DFT results

| compound | symmetry | functional | result |
|---|---|---|---|
| Ag2 Br6 Ge1 Sn1 | R3 | hybrid DFT (HSE06) | computed least direct gap 3.08 eV; computed band gap with spin-orbit coupling 2.87 eV; computed least direct gap with spin-orbit coupling 2.89 eV |
| Ge4 Mn1 Pd3 Sr2 | P4̄m2 | DFT (r2SCAN) | electrons per atom (filled shells, Mn 3d) 5.5; band centre from the Fermi level (filled shells, Mn 3d) -3.08 eV; electrons per atom (filled shells, Pd 4d) 9.3; band centre from the Fermi level (filled shells, Pd 4d) -3.49 eV; electrons per atom (filled shells, Ge 4s) 1.6; band centre from the Fermi level (filled shells, Ge 4s) -8.56 eV |
| Am1 Ce3 O14 Zr4 | R3̄m | r²SCAN+U | nearest neighbours (Zr–O) 2.10 Å; nearest neighbours (Am–O) 2.31 Å; nearest neighbours (Ce–O) 2.33 Å |
| YZrCu | C2/m | DFT (r2SCAN) | colour CIELAB (L*) 81; colour CIELAB (a*) 1; colour CIELAB (b*) 1; colour CIELAB (C*) 2 |
| Ca1 Np1 O8 Se2 | P1̄ | r²SCAN+U | energy above hull 0.0 meV/atom; density 5.09 g/cm³ |
| Cl8 O1 Re2 | C2/m | r²SCAN+rVV10 shifted to the HSE06 gap | refractive index at long wavelengths 2.50; electronic permittivity 6.24; birefringence at long wavelengths 0.669; birefringence at 589 nm 1.131; onset of direct absorption at 1 per μm 1.24 eV; computed onset above band gap 0.03 eV |
| RbPaV2O7 | P4/mmm | hybrid DFT (HSE06) | computed band gap 2.13 eV |
| Hf2MnCo | P4/mmm | DFT (r2SCAN) | states at Fermi level with spin-orbit coupling 0.46 per eV per atom; cohesive energy with spin-orbit coupling 5.20 eV/atom |
| Nb4 Pt3 Rh1 | C2/m | DFT (r2SCAN) | mean Bader basin volume (Nb) 13.3 Å³; mean Bader basin volume (Rh) 17.0 Å³; mean Bader basin volume (Pt) 19.3 Å³ |
| BaAu2Sn4 | P42/mnm | DFT (r2SCAN) | volume 26.5 Å³/atom |
| Ag3 In8 La3 | Immm | DFT (r2SCAN) | plasma frequency 2.33 eV; rms Fermi velocity 4.96 ×10⁵ m/s; resistivity times mean free path 48.1 ×10⁻¹⁶ Ω m²; lowest plasma frequency 1.91 eV; highest plasma frequency 2.70 eV; resistivity times mean free path along best axis 36.9 ×10⁻¹⁶ Ω m² |
| Cr1 Pd1 Te3 | R3̄ | DFT (r2SCAN) | bulk modulus 64 GPa |
| rutile molybdenum dioxide | - | DFT (r2SCAN) | mean spins with what they induce (Mo) 1.99 μB |
| Au3 Ba1 Mg6 | P2₁/m | DFT (r2SCAN) | nearest neighbours (Mg–Au) 2.62 Å; nearest neighbours (Ba–Au) 3.38 Å |
| HfTiP | Pnma | DFT (r2SCAN) | resistivity times mean free path along worst axis 25.4 ×10⁻¹⁶ Ω m²; spin polarisation of current 4 % |
| Ce2 Co1 Ru1 | Pmmn | DFT (r2SCAN) | electrons per atom (filled shells, Ce 5d) 2.6; band centre from the Fermi level (filled shells, Ce 5d) -2.40 eV; electrons per atom (filled shells, Ce 4f) 1.1; band centre from the Fermi level (filled shells, Ce 4f) -1.73 eV; electrons per atom (filled shells, Co 3d) 7.8; band centre from the Fermi level (filled shells, Co 3d) -2.41 eV |